Calculations on orthorhombic ordered Na0.25Li1.75O (Imm2) with HISS yield a V/N of 10.0 Å^3/atom.